DFT results

Formula	Symmetry	Method	Result
ScZrFe4	F-43m	r2SCAN	heat of formation -0.21 eV/atom
TaRu7	P-6m2	anisotropic Eliashberg theory in r²SCAN	anisotropic Eliashberg Tc (r2SCAN) 7.1 K